First-principles data

Compound & Case & Method & Remark & log10(k/s⁻¹) from the adsorbed state at 250 °C \\
\hline
amorphous MoO3 with 4.1 OH per nm² (a model of molybdenum's native oxide) & reaction H2 → H* + H*, 1.46 nm² cell, gas at 10 Pa & transition-state theory on ωB97M-V//r²SCAN+rVV10 & r2SCAN+rVV10 missed its lab check on barriers; one patch of a glass that a learned potential made; with estimated vibrations & -5.6 \\